Computed values

Calculations on an antipolar o-HfO2 (201) film (Pbca, freestanding, 7 cation layers thick) (indexed with a = 10.0 Å, b = 5.2 Å, c = 5.0 Å, no adsorbates) with r2SCAN+rVV10 (remark: not checked against measurements; the k-mesh can miss a band edge) yield an ionisation energy (mean of both faces) of 6.12 eV, an electron affinity (mean of both faces) of 1.85 eV and a calculated band gap (counting any surface states) of 4.28 eV.
With r2SCAN+rVV10, we obtain for a free-standing (110) slab of tetragonal (P42/nmc) Hf0.5Zr0.5O2 with 6 cation layers (indexed on a 3.6 × 3.6 × 5.2 Å cell, Hf and Zr in alternate planes, at +3% biaxial strain, bare, held to its symmetry) (remark: not checked against measurements; keeps its phase only while its symmetry is held; the k-mesh can miss a band edge) an ionisation energy (mean of both faces) of 7.04 eV, an electron affinity (mean of both faces) of 3.53 eV and a calculated band gap (counting any surface states) of 3.51 eV.
With one-shot HSE06 on r2SCAN+rVV10 orbitals and geometries, we obtain for a free-standing (010) film of 6 cation layers cut from monoclinic (P21/c) ZrO2 (at -3% biaxial strain, bare) (remark: not checked against measurements; the k-mesh can miss a band edge) an ionisation energy (mean of both faces) of 9.07 eV, an electron affinity (mean of both faces) of 3.90 eV and a calculated band gap (counting any surface states) of 5.17 eV.